* GaN/Al2Mg2O5 interface: r2SCAN (remark: a learned potential made the glass) insulator density 2.83 g cm⁻³, optical dielectric constant of the insulator 2.68
* cubic BaF2(110) with a hexagonal BeO(11-20) overlayer: r2SCAN+rVV10 ideal work of separation 0.535 J/m², minimum atom–atom distance between film and substrate 1.59 angstrom, interfacial dipole 1.61 eV
* rhombohedral Fe2O3(01-12) grown on cubic Si(110): r2SCAN+rVV10 with HSE06 band edges valence-band edge of Fe2O3 above that of Si -1.94 eV, conduction-band edge of Fe2O3 above that of Si 0.385 eV
* Re2Ti5B6 (Cmmm): r2SCAN bulk elastic modulus 260 GPa
* NiSrTeO6 (P312): r2SCAN+rVV10 bulk elastic modulus 116 GPa
* trigonal MgCl2(0001) with an orthorhombic YGe(010) overlayer, coincidence cell 2: r2SCAN+rVV10 minimum atom–atom distance between film and substrate 3.11 angstrom, interfacial dipole 0.696 eV
* rhombohedral CdCl2(0001) grown on trigonal SrMg2As2(0001): r2SCAN+rVV10 with HSE06 band edges valence-band edge of CdCl2 above that of SrMg2As2 -4.67 eV, conduction-band edge of CdCl2 above that of SrMg2As2 -1.67 eV
* tetragonal SrAu2O4(100) with an orthorhombic MgSiN2(100) overlayer: r2SCAN+rVV10 ideal work of separation 3.18 J/m², minimum atom–atom distance between film and substrate 1.47 angstrom, interfacial dipole 0.227 eV
* Pm-3m Ni3Si(111) on P63/mmc BN(0001): r2SCAN+rVV10 (remark: this method failed a lab check: work of separation) ideal work of separation 0.638 J/m²
* Be3V2Si (P63/mmc): r2SCAN magnetic moment per atom 0.00 μB per atom
* Fm-3m Ac(100) on Fm-3m LiCl(100): r2SCAN+rVV10 minimum atom–atom distance between film and substrate 3.39 angstrom, interfacial dipole 0.784 eV
* cubic ZnS(100) grown on orthorhombic Bi2TeO5(100): r2SCAN+rVV10 with HSE06 band edges valence-band edge of ZnS above that of Bi2TeO5 0.930 eV, conduction-band edge of ZnS above that of Bi2TeO5 1.25 eV